DFT results

1. Mo2Nb2O9N in Imma, dopants far apart: MS-B86bl N(E) within ~0.4 eV of EF 0.167 states/eV per atom
2. Y8GeAs3Te4 in R-3m, Te-site P (P_Te) (site 1 of 2), substitution level 1/8: GGA-PBEsol N(E) within ~0.4 eV of EF 0.289 states/eV per atom